First-principles data

Crystal	Symmetry	Theory	Result
BaCu3Si2	C2/m	r2SCAN meta-GGA	mean Bader basin volume (Ba) 27.6 Å³; mean Bader basin volume (Cu) 15.3 Å³; mean Bader basin volume (Si) 20.0 Å³
C5H4ClN2O2Rh	No. 14	r2SCAN+rVV10	mean Bader basin volume (Rh) 17.4 Å³; mean Bader basin volume (C) 10.8 Å³; mean Bader basin volume (O) 19.5 Å³; mean Bader basin volume (N) 11.5 Å³; mean Bader basin volume (H) 5.5 Å³; mean Bader basin volume (Cl) 31.1 Å³
intermetallic Y2MgAu4Zn3	No. 115	r2SCAN meta-GGA	mean Bader basin volume (Y) 16.7 Å³; mean Bader basin volume (Mg) 6.3 Å³; mean Bader basin volume (Au) 27.4 Å³; mean Bader basin volume (Zn) 15.9 Å³
cesium neodymium indium chloride Cs2NdInCl6	No. 14	r2SCAN+rVV10	mean Bader basin volume (Cs) 39.3 Å³; mean Bader basin volume (Nd) 18.4 Å³; mean Bader basin volume (In) 29.8 Å³; mean Bader basin volume (Cl) 36.4 Å³
FrNiNbO2F4	No. 5	r2SCAN+U	mean Bader basin volume (Fr) 41.0 Å³; mean Bader basin volume (Ni) 8.8 Å³; mean Bader basin volume (Nb) 9.0 Å³; mean Bader basin volume (O) 15.3 Å³; mean Bader basin volume (F) 14.2 Å³
ZnCl2	P42/nmc	r2SCAN+rVV10	mean Bader basin volume (Zn) 12.4 Å³; mean Bader basin volume (Cl) 29.2 Å³
lithium copper zirconium selenide Li2Cu2ZrSe4	No. 12	r2SCAN meta-GGA	mean Bader basin volume (Li) 4.1 Å³; mean Bader basin volume (Cu) 13.6 Å³; mean Bader basin volume (Zr) 13.4 Å³; mean Bader basin volume (Se) 31.5 Å³
magnesium nickel palladium oxide Mg3Ni3PdO8	No. 166	r2SCAN+U	mean Bader basin volume (Mg) 4.5 Å³; mean Bader basin volume (Ni) 8.8 Å³; mean Bader basin volume (Pd) 10.2 Å³; mean Bader basin volume (O) 12.4 Å³
terbium zirconium sulfide Tb2ZrS5	No. 62	r2SCAN meta-GGA	mean Bader basin volume (Tb) 15.7 Å³; mean Bader basin volume (Zr) 12.3 Å³; mean Bader basin volume (S) 24.0 Å³
ErCrO3	Pnma	r2SCAN+U	mean Bader basin volume (Er) 12.1 Å³; mean Bader basin volume (Cr) 7.4 Å³; mean Bader basin volume (O) 11.4 Å³
BaCo2(AsO4)2 (BCAO)	No. 148	r2SCAN+U	mean Bader basin volume (Ba) 24.9 Å³; mean Bader basin volume (Co) 8.7 Å³; mean Bader basin volume (As) 7.7 Å³; mean Bader basin volume (O) 14.1 Å³
C16H11N3PtS4	No. 2	r2SCAN+rVV10	mean Bader basin volume (Pt) 21.8 Å³; mean Bader basin volume (C) 10.5 Å³; mean Bader basin volume (N) 12.8 Å³; mean Bader basin volume (H) 6.0 Å³; mean Bader basin volume (S) 26.0 Å³